First-principles data

With r2SCAN ΔSCF on r2SCAN+rVV10 geometries, we obtain for a surface Al atom (bonded to 6 O; 1.0 Å below the surface's top heavy atom; one of 7 alike) of bare α-Al2O3(0001) an Al 2p3/2 core-level shift with respect to the substrate line of -0.51 eV, an Al 2p3/2 core-level shift excluding final-state screening, relative to the same line of the substrate of -0.68 eV and an Al 2p3/2 final-state shift vs. the substrate line of 0.17 eV.